Ruddlesden-Popper Rb3Cd2Cl7 by DFT-HSE06 → calculated band gap 3.85 eV
Fe6Co in R-3m, no. 166, (0001) face, 17.0 Å slab by HISS → calculated band gap 0.00 eV
Pd3InSn in C2/m, no. 12 by DFT-HSE06 → calculated band gap 0.00 eV
CaIr2SiGe in P4/nmm, no. 129, (100) face, 8.3 Å slab by DFT-HSE06 → calculated band gap 0.00 eV
Ca2Pb3As3O12Br in P63/m, no. 176 by GW (G0W0 from r2SCAN) → calculated band gap 5.00 eV
W3FeS4 in P-1, no. 2 by DFT-r2SCAN (remark: doubtful: the gap is so narrow that the bands may be crossed or inverted) → calculated band gap 0.08 eV
BaB6 in Pm-3m, no. 221, (311) face, 6.4 Å slab by HSE12s → calculated band gap 0.00 eV
TaMn4Al3 in P4/mmm, no. 123, (110) face, 6.3 Å slab by HISS → calculated band gap 0.00 eV
YCo2Si2 in I4/mmm, (100) surface, 9.6 Å film by HISS → calculated band gap 0.00 eV
Hf3Mo2Pd in Cmmm, no. 65 by DFT (LDA) → calculated band gap 0.00 eV
LaRhNiSnAs in P4/nmm, (101) surface, 11.9 Å film by optB86b-vdW → calculated band gap 0.00 eV
Hf2TaGe2 in P4/mbm, no. 127, (101) face, 9.8 Å slab by optB86b-vdW → calculated band gap 0.00 eV